First-principles data

## amorphous SiO$_{2}$ film surface with an areal OH density of 4.1/nm², reaction O-H* + AlEt3 → O-AlEt2* + C2H6 (AlEt3 = triethylaluminium) at a full inhibitor layer of (dimethylamino)trimethylsilane (bound by SiMe3(NMe2) + H* → SiC3H9* + C2H7N; 2.8 per nm²), less one molecule per cell,, 1.45 nm² cell
ωB97M-V//r2SCAN+rVV10 results
remark: not checked against measurements; one patch of a glass that a learned potential made; the slab has a lower form
energy of the transition state with respect to the separated reactants: -0.41 eV
energy barrier with respect to the adsorbed state: 0.74 eV
TS energy on the inhibited surface relative to that on the uninhibited surface, each at its best site: 0.47 eV
ΔE$_{r}$ for forming the adsorbed products from the non-interacting reactants: -2.96 eV
overall energy change of reaction from isolated reactants to isolated products: -2.63 eV